Computed values

Calculations on trigonal Fe2 Mn3 Pt1 (P3m1) with optB88-vdW (remark: not the ground state; doubtful: it includes the strain energy of another functional's geometry) yield an energy of formation of 0.31 eV per atom.
With r2SCAN, we obtain for sphalerite (zinc sulfide) an energy of formation of -0.98 eV per atom. In the lab, it shows a formation enthalpy of -202.9 kJ/mol (sphalerite, 298 K).
Calculations on monoclinic Ba1 O8 P2 Si1 (C2/m) with MACE-MPA-0 (machine-learned potential) yield an energy of formation of -2.77 eV per atom.
Calculations on tetragonal Cu8 Ga1 (I4/mmm) with PBEsol yield an energy of formation of -0.05 eV per atom.
With PBEsol, we obtain for cubic Mn4 Pt1 Rh1 (F-43m) (remark: not the ground state) an energy of formation of -0.02 eV per atom.
Calculations on orthorhombic Al3 As3 In1 Sb1 (Pmm2) with BEEF-vdW yield an energy of formation of -0.31 eV per atom.
Calculations on rhombohedral LaAlO3 (R-3c) with RPA@r2SCAN yield an energy of formation of -3.64 eV per atom. In the lab, LaAlO3 (R-3c) shows a formation enthalpy of -3588 kJ/mol for La2Al2O6, or -3.7185 eV/atom (298 K).
Calculations on InGa2Sb3 (Imm2) with r2SCAN yield an energy of formation of -0.23 eV per atom.
Calculations on monoclinic In6 N2 P3 Sb1 (Pm) with MACE-MPA-0 (machine-learned potential) yield an energy of formation of 0.01 eV per atom.
Calculations on ScB4N5 (Imm2) with RPA@r2SCAN yield an energy of formation of -1.00 eV per atom.
With PBEsol, we obtain for tetragonal Cd1 In8 (I4/mmm) an energy of formation of 0.01 eV per atom.
Calculations on orthorhombic Ba3 Ca1 Se2 Te2 (Ima2) with PBEsol yield an energy of formation of -1.86 eV per atom.
With PBEsol, we obtain for La2YNi9 (R-3m) an energy of formation of -0.35 eV per atom.
Calculations on rhombohedral Mg3 Se8 V2 (R-3m) with LAK (remark: doubtful: it includes the strain energy of another functional's geometry) yield an energy of formation of -0.67 eV per atom.
With HSE06, we obtain for orthorhombic Fe1 Mo1 Ta6 W4 (Imm2) an energy of formation of -0.02 eV per atom.
With WC, we obtain for Pt5Au (Cmmm) an energy of formation of 0.05 eV per atom.
Calculations on tetragonal Au1 Y4 Zn1 (P4/mmm) with SCAN+rVV10 yield an energy of formation of -0.51 eV per atom.
With PBEsol, we obtain for tetragonal Al1 Fe1 Ge1 (P4<sub>2</sub>/mmc) an energy of formation of -0.22 eV per atom.
Calculations on monoclinic Ag1 Al1 O8 S1 Se1 (C2/m) (C2/m-type order, 0% pairs of dissimilar atoms) with BEEF-vdW (remark: doubtful: it includes the strain energy of another functional's geometry) yield an energy of formation of -1.30 eV per atom.
Calculations on cubic Al1 Br6 Sc1 (Fm-3m) with PET-MAD-S 1.6+D3(BJ) (machine-learned potential) yield an energy of formation of -1.55 eV per atom.
Calculations on CrTeBr (C2/m) with rVV10 yield an energy of formation of -0.55 eV per atom.
With r2SCAN+D3(BJ), we obtain for Sn2Zr2Se7Te (Pm) an energy of formation of -0.90 eV per atom.
Calculations on trigonal S2 Se4 Ta1 Te2 W3 (P3m1) with HSE06+D3(BJ) (remark: doubtful: it includes the strain energy of another functional's geometry) yield an energy of formation of -0.60 eV per atom.
Calculations on Ti2Al2WRu3 (P4mm) with r2SCAN yield an energy of formation of -0.55 eV per atom.